Simulation summary

Formula  Space group  System  Method  Result
Ti₂PdN(112̄0) surface  P6₃/mmc  5.9 Å film  r²SCAN+D3(BJ)-ATM  density of states within about 0.2 eV of the Fermi energy 0.928 states/eV per atom
Y₂SnC(112̄0) surface  R3̄m  3.6 Å film  SOGGA  E_vac − E_F 2.7 eV